[PET-OMat-S (machine-learned potential)] ordered Ga₀.₂₅Al₀.₇₅N (space group P4̄m2), neutral vacant Al site (Va_Al) (site 2 of 2), 32-atom supercell, elemental reference states: defect formation energy = 8.20 eV
[MACE-MPA-0 (machine-learned potential)] In2PAs (space group Pmm2), neutral P vacancy (site 2 of 3), 32-atom cell, from the pure elements: defect formation energy = 1.91 eV